- low-density amorphous InGaZnO₄ (5.53 g/cm³), O atom (bonded to 2 In and 2 Zn; 3.43 Å from the defect) at interstitial H (charge -1; as a hydroxyl; nearest metals Ga at 2.6 Å, Ga at 2.7 Å, Zn at 2.8 Å, In at 2.9 Å and In at 3.0 Å): HSE06 on r²SCAN geometries (remark: such values missed their lab check; a learned potential made the glass; metals trap two of the electrons, and in HSE06 such forms are almost never as stable as charge +1; includes a lasting rearrangement of the glass) ¹⁷O quadrupolar coupling constant C_Q 2.02 MHz